Calculated properties

Within RPBE//rev-vdW-DF2, the NH3 + I → NH2 + HI reaction with all species adsorbed on Co(0001) (remark: not checked against measurements) is found to have a reaction energy E_rxn, non-interacting separate adsorbates of 2.12 eV.
Within r2SCAN ΔSCF on r2SCAN+rVV10 geometries, a Cl atom (in a molecule with no bond to the surface; bonded to 2 F) of intact adsorbed ClF3 on bare amorphous InGaZnO4 (coverage 0.86 per nm²) (remark: not checked against measurements; one small patch, and a learned potential made the glass; partly dissociated, with a bond stretched by over 18%; at best metastable, as a reacted form is lower; less sure, as electrons probably drifted into a level that the hole pulls down; a charge-transfer final state, so the main line may lie higher) is found to have a ΔBE(Cl 2p3/2) vs. gas-phase ClF3 (reference Cl bonded to 3 F) of -3.33 eV and a final-state term of ΔBE(Cl 2p3/2) vs. gas-phase ClF3 (reference Cl bonded to 3 F) of -2.87 eV.
Within r2SCAN, Be-Ti co-doped wurtzite GaN with 12.5% Be and 12.5% Ti on the cation sites (zero stress, one Ga36Be6Ti6N48 special quasirandom structure (SQS), single-domain) (remark: not checked against measurements) is found to have an e33 piezoelectric coefficient of 0.95 C/m2, an e31 piezoelectric coefficient of -0.34 C/m2, an e15 piezoelectric coefficient of -0.16 C/m2 and an effective thin-film piezoelectric coefficient e31,f of -0.65 C/m2.
the HF + SiHF2(SiH3) reaction yielding SiF3(SiH3) + H2 in water (1 M undissociated species in pure water, implicit solvent only) was studied in ωB97M-V/C-PCM//B3LYP-D4 (remark: checked against only a few measurements), where its free-energy change ΔG from reactants to products at 25 °C equals -126.8 kJ mol⁻¹.
O3 adsorbed on bare RuAl(110) (coverage 1.00 per nm², reacted: split into 3 × O (on Al and Ru), 2 O-O bonds opened) was studied in r2SCAN+rVV10, where its dispersion component of the adsorption energy from the nonlocal correlation functional equals -0.25 eV.
Within HSE06-D3(BJ)//r2SCAN+rVV10 with a ωB97M-V cluster correction, the etch step (*Ge)GeCl3 → *GeCl + GeCl2(g) (GeCl2 leaving; once the site has reacted with 2 Cl2) on Cl-terminated Ge(100)-(2×1), one Cl per dimer atom (periodic surface cell, 1.28 nm² in area) (remark: r2SCAN+rVV10 missed its lab check on desorption; includes the strain of a crowded layer) is found to have an energy of reaction with the products at infinite separation of 0.16 eV and an energy of the desorbed gaseous product relative to its adsorbed state of 0.36 eV.
gaseous C8H5F15Si (SMILES CC[Si](C(F)(F)C(F)(F)F)(C(F)(F)C(F)(F)F)C(F)(F)C(F)(F)F) (from the crystal with space group P212121, 4 formula units per primitive cell) was studied in rev-vdW-DF2, where its permanent electric dipole moment (μ) equals 3.01 D and its average Si–C bond length equals 1.933 angstrom.
Within r2SCAN-D4//ωB97X-D3(BJ), the gas-phase electron-impact dissociative ionization e + SOF4 → SOF3⁺ + F + 2e (remark: not checked against measurements) is found to have a thermochemical threshold at 0 K of 12.43 eV.
Ti migration by the vacancy mechanism in Nb (space group Im-3m) (on Nb's site, paired with a vacancy of Nb) was studied in r2SCAN, where its q_Bader(Ti) at the transition state equals 0.86 e, its Ti magnetic moment at the saddle point equals 0.0 Bohr magnetons, its relaxation volume ΔV_rel at the transition state equals -9.3 Å³ and its shortest Ti–Nb separation in the transition-state geometry equals 2.81 angstrom.
Within HSE06-D3(BJ)//r2SCAN+rVV10, the reaction Ru(EtCp)* + H2 → RuH* + EtCpH on AlN(0001), with NH2 on three in four of the top Al atoms and NH3 on the rest, carrying the product of N-H* + Ru(EtCp)2 → N-Ru(EtCp)* + EtCpH (1.00 nm² of surface per supercell) (remark: not checked against measurements; a higher saddle may lie on the way; the polar slab has an unscreened field; the precursor's own reaction is doubtful; the reference surface relaxed to a lower form) is found to have an activation barrier relative to the adsorbed state of 1.57 eV and an ETS − E(separated reactants) of 1.49 eV.
interstitial H in amorphous In-Ga-Zn oxide (In:Ga:Zn = 1:4:1) (mean over O sites bonded to 2 In + 1 Ga) was studied in r2SCAN (remark: a learned potential made the glass; not checked against measurements), where its ΔE relative to the O-site average, q = +1 equals -0.16 eV.
Within HSE06-D3(BJ)//r2SCAN+rVV10, the reaction O-H* + MoOCl4 → O-MoOCl3* + HCl at a full inhibitor layer of acetic acid (bound by AcOH + OH* → C2H3O2* + H2O; 5.4 per nm²) on amorphous Al2O3 with 7.2 OH per nm² (1.11 nm² cell) (remark: not checked against measurements; one patch of a glass that a learned potential made; the reference layer relaxed to a lower form; the slab has a lower form) is found to have an ETS − E(separated reactants) of 2.08 eV, an activation barrier relative to the adsorbed state of 3.08 eV, a ΔE‡ shift of the TS level by the inhibitor (inhibited − uninhibited, best site on each) of 3.46 eV, an E(adsorbed products) − E(separated reactants) of 0.55 eV and a reaction energy including product desorption, relative to the separated reactants of 0.93 eV.